DFT results

zincblende InP [F-43m], complex of Mg on the In site and P on the In site, charge -1 by r2SCAN (remark: such values missed their lab check, which had only other elements; one k-point can split like atoms by about 0.3 eV) → initial-state ΔEB(In 3d), defective minus perfect crystal, for a single atom 4.7 Å from the defect centre (lower signed value of 2 site types there) -0.44 eV, initial-state In 3d core-level shift (CLS, binding-energy scale) from pristine bulk for one atom in the shell 4.7 Å from the defect center, higher in value of the shell's 2 site classes -0.16 eV, initial-state chemical shift of the phosphorus 2p binding energy for one atom 4.7 Å from the centre of the defect, referenced to the perfect lattice -0.20 eV, initial-state chemical shift of the phosphorus 2p binding energy for one atom 4.9 Å from the centre of the defect, referenced to the perfect lattice -0.58 eV, initial-state chemical shift of the phosphorus 2p binding energy for one atom 5.3 Å from the centre of the defect, referenced to the perfect lattice -0.18 eV